Q: What does GGA-PBEsol give for MgTiN₂ (space group R3̄m, no. 166)?
A: The density is 4.30 g cm⁻³ and the formation energy with respect to competing phases is -90 meV per atom.

Q: What does r²SCAN give for the (213̄1) surface plane of In₃SnO₆ (space group R3̄, no. 148)?
A: The surface energy per unit area is 0.64 J m-2.